formula & space group & functional & result \\
\hline
C$_7$H$_7$NO$_2$ & P2$_1$ & r2SCAN+rVV10 & main component V$_{zz}$ of the EFG tensor at N -7.87 ×10²¹ V/m²; N-site field-gradient asymmetry parameter 0.14; N NQCC (absolute value) 3.89 MHz; frequency of the uppermost N NQR line 3.05 MHz \\
ThCdBa$_2$S$_5$ & Cmc2$_1$ & r2SCAN+rVV10 & main component V$_{zz}$ of the EFG tensor at Cd 15.1 ×10²¹ V/m²; Cd-site field-gradient asymmetry parameter 0.43; main component V$_{zz}$ of the EFG tensor at Th 15.9 ×10²¹ V/m²; Th-site field-gradient asymmetry parameter 0.57; Th NQCC (absolute value) 1199 MHz; frequency of the uppermost Th NQR line 341 MHz \\
VMn$_3$O$_8$ & Cmc2$_1$ & r2SCAN+U & main component V$_{zz}$ of the EFG tensor at V 8.80 ×10²¹ V/m²; V-site field-gradient asymmetry parameter 0.09; V NQCC (absolute value) 11.1 MHz; frequency of the uppermost V NQR line 2.37 MHz \\
HfRa$_2$Se$_4$ & I4/mmm & r2SCAN+rVV10 & main component V$_{zz}$ of the EFG tensor at Ra -6.08 ×10²¹ V/m²; Ra-site field-gradient asymmetry parameter 0.00; main component V$_{zz}$ of the EFG tensor at Hf -2.83 ×10²¹ V/m²; Hf-site field-gradient asymmetry parameter 0.00; Hf NQCC (absolute value) 230 MHz; frequency of the uppermost Hf NQR line 49.3 MHz \\
Sc3MgPt2 & Pmc21 & DFT-r2SCAN & main component V$_{zz}$ of the EFG tensor at Mg -0.30 ×10²¹ V/m²; Mg-site field-gradient asymmetry parameter 0.73; Mg NQCC (absolute value) 1.45 MHz; frequency of the uppermost Mg NQR line 0.402 MHz \\
beta-Ni2As2O7 & C2/m & r2SCAN+U & main component V$_{zz}$ of the EFG tensor at Ni 0.88 ×10²¹ V/m²; Ni-site field-gradient asymmetry parameter 0.37; Ni NQCC (absolute value) 3.46 MHz; frequency of the uppermost Ni NQR line 1.77 MHz; main component V$_{zz}$ of the EFG tensor at As 15.7 ×10²¹ V/m²; As-site field-gradient asymmetry parameter 0.11 \\
SrAgNaBr$_4$ & Imma & r2SCAN+rVV10 & main component V$_{zz}$ of the EFG tensor at Na 0.25 ×10²¹ V/m²; Na-site field-gradient asymmetry parameter 0.36; Na NQCC (absolute value) 0.640 MHz; frequency of the uppermost Na NQR line 0.327 MHz; main component V$_{zz}$ of the EFG tensor at Ag -5.40 ×10²¹ V/m²; Ag-site field-gradient asymmetry parameter 0.28 \\
Al$_5$Cu$_2$ & C2/c & DFT-r2SCAN & main component V$_{zz}$ of the EFG tensor at Cu 1.19 ×10²¹ V/m²; Cu-site field-gradient asymmetry parameter 0.76; Cu NQCC (absolute value) 6.31 MHz; frequency of the uppermost Cu NQR line 3.44 MHz \\